First-principles data

r2SCAN+rVV10 run on Ba2AlSnSe5 [Cmc21] finished: plasma frequency = 1.64 eV, rms Fermi velocity = 2.53 ×10⁵ m/s, resistivity times mean free path = 50.2 ×10⁻¹⁶ Ω m², lowest plasma frequency = 1.34 eV, highest plasma frequency = 1.98 eV, resistivity times mean free path along best axis = 35.4 ×10⁻¹⁶ Ω m²